Task: estimate the r²SCAN+rVV10 result for the (100) surface of Rb2In2Te3Se [Fmm2].
Answer: surface energy γ 0.3 J/m²